DFT results

Formula; Space group; System; Theory; Remark; Result; lab value
Al2GaNi2; P3m1, no. 156; (11-20) surface plane, film thickness 8.0 Å; LDA; -; surface formation energy 1.9 J/m2; -
CrPtTe2; P-3m1, no. 164; -; LDA; doubtful: it includes the strain energy of another functional's geometry; ΔE_f 0.0 eV/atom; -
ordered Si0.5Ge2.5N4; Pm, no. 6; -; HSE03; -; "theoretical largest E_g near the Fermi energy 3.846 eV; theoretical ε(lowest unoccupied) − ε(highest occupied) 3.846 eV"; -
ordered PtS0.4Se1.6; C2/m, no. 12; two-dimensional (2D) nanosheet, thickness 1 layer; r²SCAN; -; EA 4.4 eV; -
α-Al2O3; R-3c, no. 167; (0001) surface plane, film thickness 6.5 Å; HSE06@PBE; -; EA 1.5 eV; Al2O3 (phase not stated): electron affinity 1.92 eV
NbS3TeW; P3m1, no. 156; selenium-on-sulfur substitution (site 1 of 3), 1 out of 12; PBE+D3(BJ); -; substitution energy 0.6 eV; -
As2CsFe2; I4/mmm, no. 139; (101) surface plane, film thickness 7.2 Å; PBEsol; -; "average nearest-neighbor distance ⟨d_NN⟩ 2.551 Å; slab thickness between the outermost nuclei 6.139 Å; minimum interatomic distance 2.273 Å"; -
PtSiZr; Pnma, no. 62; zinc-on-platinum substitution, 1 out of 8; PBE; doubtful; substitution energy 2.0 eV; -
ordered WSe0.25Te1.75; Pm, no. 6; neutral tungsten monovacancy (site 1 of 4), 24 atoms per supercell, pure elements as reference; rVV10; -; energy of formation 2.1 eV; -
tetradymite-type Bi2SeTe2; R-3m, no. 166; -; vdW-DF2; -; volume 38 A^3/atom; -
O3Y2; -; slab model of the (0001) surface, approximately 10 Å thick, with Al on the outermost Y sites; PBEsol; -; ionization potential (IP) 6.3 eV; -
VMoN2; P63/mmc; W substituting for V, 1 in 8; r²SCAN+rVV10; -; DOS within ~0.4 eV of E_F 0.288 states/eV per atom; -
ordered CdS0.2Se0.4Te0.4; R3m, no. 160; -; PET-MAD-S 1.6 (machine-learned potential); -; bulk modulus K 44 GPa; -
wurtzite TeZn; P6_3mc, no. 186; (11-20) surface plane, film thickness 4.4 Å; HSE06@PBE; -; EA 2.7 eV; TeZn (F-43m): electron affinity 3.5 eV (approximate value)
Ni2Pt3Ru; C2/m, no. 12; -; PBEsol; -; net magnetic moment μ 0.3 μ_B/atom; -
B1 FRb; -; (001) surface plane, film thickness 5.7 Å; HSE06; -; ionization potential (IP) 7.0 eV; -